First-principles data

[r2SCAN+rVV10//rev-vdW-DF2] reaction H₂O* + F* → HF* + OH* on the Ir(211) surface (remark: not checked against measurements): ΔEr (each adsorbed species calculated separately) = 0.20 eV
[r²SCAN] aluminum nitride (AlN) in P6₃mc, No. 186, WZ phase, relaxed [0001] tensile test, constant P = −2 GPa, σ and ε referenced to the hydrostatic state: dilatation at 15% applied strain in tension = 12.3 %, dilatation at 16.2% applied strain in tension = 13.6 %, dilatation at 17.5% applied strain in tension = 15.0 %